Calculated properties

formula  symmetry  system  observed  method  incompressibility [GPa]
AlIn2Sc  #123  -  -  PET-OMAD-S (machine-learned potential)  69
wurtzite carborundum  -  +0.8% isotropic strain within the (11-20) plane  unstrained SiC (phase not stated): bulk modulus = 217 GPa (ceramic, hot-pressed)  GGA-PBEsol  211
CNV2  #187  -  -  PET-OMat-S (machine-learned potential)  247
C2SiW  #156  -  -  PET-OMAD-S (machine-learned potential)  226
CsCl-type ruthenium monosilicide  -  -  -  GGA-PBEsol  277
CNbV  #156  -  -  PET-OMAD-S (machine-learned potential)  204
zinc-blende beryllium telluride  -  -2% [111] uniaxial strain  unstrained BeTe (F-43m): bulk modulus = 66.8 GPa  GGA-PBEsol  64
zinc-blende CuCl  F-43m  -  bulk modulus = 39.3 GPa (sphalerite)  GGA-PBEsol  63